{"formula": "InLa2Rh2", "sg": "P4/mbm", "case": "r2SCAN lattice parameters and atomic positions", "xc": "DFT (PBEsol)", "areal ballistic conductance for transport normal to the (001) plane [×10¹⁵ S/m²]": 0.388, "areal ballistic conductance for transport normal to the (100) plane [×10¹⁵ S/m²]": 0.262, "areal ballistic conductance for transport normal to the (110) plane [×10¹⁵ S/m²]": 0.265, "areal ballistic conductance for transport normal to the (101) plane [×10¹⁵ S/m²]": 0.378, "areal ballistic conductance for transport normal to the (111) plane [×10¹⁵ S/m²]": 0.365}
{"formula": "orthorhombic NbO3Sr", "case": "r²SCAN geometry, a < c < b setting", "xc": "HSE06 hybrid DFT", "areal ballistic conductance for transport normal to the (001) plane [×10¹⁵ S/m²]": 0.512, "areal ballistic conductance for transport normal to the (100) plane [×10¹⁵ S/m²]": 0.518, "areal ballistic conductance for transport normal to the (010) plane [×10¹⁵ S/m²]": 0.444, "areal ballistic conductance for transport normal to the (110) plane [×10¹⁵ S/m²]": 0.532, "areal ballistic conductance for transport normal to the (101) plane [×10¹⁵ S/m²]": 0.451, "areal ballistic conductance for transport normal to the (011) plane [×10¹⁵ S/m²]": 0.528}
{"formula": "CPbY3", "sg": "Pm-3m", "case": "r2SCAN lattice parameters and atomic positions", "xc": "r2SCAN meta-GGA", "areal ballistic conductance for transport normal to the (001) plane [×10¹⁵ S/m²]": 0.357, "areal ballistic conductance for transport normal to the (110) plane [×10¹⁵ S/m²]": 0.337, "areal ballistic conductance for transport normal to the (111) plane [×10¹⁵ S/m²]": 0.335}
{"formula": "Rh2Sb", "sg": "Pnma", "case": "r2SCAN-optimized geometry with lattice parameters b < a < c", "xc": "r2SCAN with spin–orbit coupling", "areal ballistic conductance for transport normal to the (111) plane [×10¹⁵ S/m²]": 0.336}
{"formula": "B4CoSc", "sg": "Pbam", "case": "crystal structure from r2SCAN, cell edges c, a, b in order of increasing length", "xc": "HSE06 hybrid DFT", "areal ballistic conductance for transport normal to the (111) plane [×10¹⁵ S/m²]": 0.420}
{"formula": "Rh", "sg": "Fm-3m", "xc": "RPBE", "remark": "not checked against measurements", "areal ballistic conductance for transport normal to the (001) plane [×10¹⁵ S/m²]": 2.32, "areal ballistic conductance for transport normal to the (110) plane [×10¹⁵ S/m²]": 2.26, "areal ballistic conductance for transport normal to the (111) plane [×10¹⁵ S/m²]": 2.16, "orientation-averaged ballistic conductance per unit area [×10¹⁵ S/m²]": 2.26}
{"formula": "vanadium aluminum carbide MAX phase", "case": "r2SCAN lattice parameters and atomic positions", "xc": "DFT (PBEsol)", "areal ballistic conductance for transport normal to the (0001) plane [×10¹⁵ S/m²]": 0.335, "areal ballistic conductance for transport normal to the (10-10) plane [×10¹⁵ S/m²]": 0.733, "areal ballistic conductance for transport normal to the (11-20) plane [×10¹⁵ S/m²]": 0.731, "areal ballistic conductance for transport normal to the (10-11) plane [×10¹⁵ S/m²]": 0.725}
{"formula": "GeOsTi", "sg": "Ima2", "case": "crystal structure from r2SCAN, cell edges c, a, b in order of increasing length", "xc": "r2SCAN with spin–orbit coupling", "areal ballistic conductance for transport normal to the (001) plane [×10¹⁵ S/m²]": 0.119, "areal ballistic conductance for transport normal to the (100) plane [×10¹⁵ S/m²]": 0.195, "areal ballistic conductance for transport normal to the (010) plane [×10¹⁵ S/m²]": 0.107, "areal ballistic conductance for transport normal to the (110) plane [×10¹⁵ S/m²]": 0.185, "areal ballistic conductance for transport normal to the (101) plane [×10¹⁵ S/m²]": 0.165, "areal ballistic conductance for transport normal to the (011) plane [×10¹⁵ S/m²]": 0.121}
{"formula": "SrGa2H2", "sg": "P-3m1", "case": "r2SCAN structure", "xc": "DFT (PBEsol)", "areal ballistic conductance for transport normal to the (0001) plane [×10¹⁵ S/m²]": 0.0614, "areal ballistic conductance for transport normal to the (10-10) plane [×10¹⁵ S/m²]": 0.0703, "areal ballistic conductance for transport normal to the (11-20) plane [×10¹⁵ S/m²]": 0.0696, "areal ballistic conductance for transport normal to the (10-11) plane [×10¹⁵ S/m²]": 0.0663}
{"formula": "Li3Pb", "sg": "Fm-3m", "case": "r2SCAN structure", "xc": "r2SCAN meta-GGA", "areal ballistic conductance for transport normal to the (001) plane [×10¹⁵ S/m²]": 0.578, "areal ballistic conductance for transport normal to the (110) plane [×10¹⁵ S/m²]": 0.586, "areal ballistic conductance for transport normal to the (111) plane [×10¹⁵ S/m²]": 0.592}
{"formula": "Cu3Au-type InMg3", "case": "r2SCAN lattice parameters and atomic positions", "xc": "DFT (PBEsol)", "areal ballistic conductance for transport normal to the (001) plane [×10¹⁵ S/m²]": 0.816, "areal ballistic conductance for transport normal to the (110) plane [×10¹⁵ S/m²]": 0.837, "areal ballistic conductance for transport normal to the (111) plane [×10¹⁵ S/m²]": 0.829}
{"formula": "AlC3Ta4 MAX phase", "case": "r2SCAN lattice parameters and atomic positions", "xc": "DFT (PBEsol)", "areal ballistic conductance for transport normal to the (0001) plane [×10¹⁵ S/m²]": 0.349, "areal ballistic conductance for transport normal to the (10-10) plane [×10¹⁵ S/m²]": 0.440, "areal ballistic conductance for transport normal to the (11-20) plane [×10¹⁵ S/m²]": 0.448, "areal ballistic conductance for transport normal to the (10-11) plane [×10¹⁵ S/m²]": 0.440}
{"formula": "CaCu2Si2", "sg": "I4/mmm", "xc": "LAK", "remark": "not checked against measurements", "areal ballistic conductance for transport normal to the (001) plane [×10¹⁵ S/m²]": 0.665, "areal ballistic conductance for transport normal to the (100) plane [×10¹⁵ S/m²]": 0.559, "areal ballistic conductance for transport normal to the (110) plane [×10¹⁵ S/m²]": 0.551, "areal ballistic conductance for transport normal to the (101) plane [×10¹⁵ S/m²]": 0.586, "areal ballistic conductance for transport normal to the (111) plane [×10¹⁵ S/m²]": 0.565, "orientation-averaged ballistic conductance per unit area [×10¹⁵ S/m²]": 0.603}
{"formula": "rock-salt lanthanum monotelluride", "case": "r2SCAN lattice parameters and atomic positions", "xc": "r2SCAN with spin–orbit coupling", "remark": "without dispersion, so weakly bound layers or chains may lie too far apart", "areal ballistic conductance for transport normal to the (001) plane [×10¹⁵ S/m²]": 0.493, "areal ballistic conductance for transport normal to the (110) plane [×10¹⁵ S/m²]": 0.533, "areal ballistic conductance for transport normal to the (111) plane [×10¹⁵ S/m²]": 0.548}
{"formula": "Al3Ge2NiY3", "sg": "P-62m", "case": "r2SCAN lattice parameters and atomic positions", "xc": "r2SCAN meta-GGA", "areal ballistic conductance for transport normal to the (0001) plane [×10¹⁵ S/m²]": 0.250, "areal ballistic conductance for transport normal to the (10-10) plane [×10¹⁵ S/m²]": 0.363, "areal ballistic conductance for transport normal to the (11-20) plane [×10¹⁵ S/m²]": 0.364, "areal ballistic conductance for transport normal to the (10-11) plane [×10¹⁵ S/m²]": 0.316}
{"formula": "Ag2AlSc", "sg": "Fm-3m", "case": "r2SCAN lattice parameters and atomic positions", "xc": "r2SCAN meta-GGA", "areal ballistic conductance for transport normal to the (001) plane [×10¹⁵ S/m²]": 0.505, "areal ballistic conductance for transport normal to the (110) plane [×10¹⁵ S/m²]": 0.521, "areal ballistic conductance for transport normal to the (111) plane [×10¹⁵ S/m²]": 0.557}
{"formula": "rock-salt tantalum monocarbide", "xc": "HSE06 hybrid DFT", "remark": "not checked against measurements", "areal ballistic conductance for transport normal to the (001) plane [×10¹⁵ S/m²]": 0.941, "areal ballistic conductance for transport normal to the (110) plane [×10¹⁵ S/m²]": 1.07, "areal ballistic conductance for transport normal to the (111) plane [×10¹⁵ S/m²]": 1.14, "orientation-averaged ballistic conductance per unit area [×10¹⁵ S/m²]": 1.07}
{"formula": "BaGe2Ru2", "sg": "Fddd", "case": "r²SCAN geometry, a < b < c setting", "xc": "r2SCAN with spin–orbit coupling", "areal ballistic conductance for transport normal to the (111) plane [×10¹⁵ S/m²]": 0.140}
{"formula": "Ge4Y5", "sg": "Cmce", "case": "structure optimized with r2SCAN, axes chosen so that a > c > b", "xc": "DFT (PBEsol)", "areal ballistic conductance for transport normal to the (111) plane [×10¹⁵ S/m²]": 0.260}
{"formula": "Ge2Pt3", "sg": "Cmcm", "case": "r²SCAN geometry, a < c < b setting", "xc": "r2SCAN meta-GGA", "areal ballistic conductance for transport normal to the (001) plane [×10¹⁵ S/m²]": 0.518, "areal ballistic conductance for transport normal to the (100) plane [×10¹⁵ S/m²]": 0.737, "areal ballistic conductance for transport normal to the (010) plane [×10¹⁵ S/m²]": 0.493, "areal ballistic conductance for transport normal to the (110) plane [×10¹⁵ S/m²]": 0.718, "areal ballistic conductance for transport normal to the (101) plane [×10¹⁵ S/m²]": 0.691, "areal ballistic conductance for transport normal to the (011) plane [×10¹⁵ S/m²]": 0.509}
{"formula": "ZrPdGe", "sg": "Pnma", "case": "r2SCAN structure, axes b < a < c", "xc": "r2SCAN meta-GGA", "remark": "its Fermi surface is small, so slight doping could change this greatly", "areal ballistic conductance for transport normal to the (111) plane [×10¹⁵ S/m²]": 0.0467}
{"formula": "C2LuNi", "sg": "Amm2", "xc": "HSE06 hybrid DFT", "remark": "not checked against measurements; the lattice has imaginary phonons at 295 K in one or more functionals", "areal ballistic conductance for transport normal to the (111) plane [×10¹⁵ S/m²]": 0.429, "orientation-averaged ballistic conductance per unit area [×10¹⁵ S/m²]": 0.346}
{"formula": "SrHgSn", "sg": "P63mc", "case": "r2SCAN structure", "xc": "HSE06 hybrid DFT", "remark": "its Fermi surface is small, so slight doping could change this greatly", "areal ballistic conductance for transport normal to the (0001) plane [×10¹⁵ S/m²]": 0.0328, "areal ballistic conductance for transport normal to the (10-10) plane [×10¹⁵ S/m²]": 0.0451, "areal ballistic conductance for transport normal to the (11-20) plane [×10¹⁵ S/m²]": 0.0448, "areal ballistic conductance for transport normal to the (10-11) plane [×10¹⁵ S/m²]": 0.0428}
{"formula": "Pt5Ti3", "sg": "Ibam", "case": "r²SCAN geometry, a < c < b setting", "xc": "r2SCAN meta-GGA", "areal ballistic conductance for transport normal to the (111) plane [×10¹⁵ S/m²]": 0.387}